α-cristobalite SiO2(101) with 2.4 OSiMe3 and 2.4 OH per nm², band of the rock of CH3 bonded to Si (mixed with the motion of the slab's own bonds; the highest in wavenumber of 3 such; 4 modes per cell) at the reacting site before the step O-H* + HfCl4 → O-HfCl3* + HCl, 1.6 nm² cell by GGA-PBEsol (remark: such values missed their lab check in r2SCAN+rVV10; one of several forms of this termination; less sure, as it couples to atoms that were held) => harmonic wavenumber (intensity-weighted mean) 790 cm-1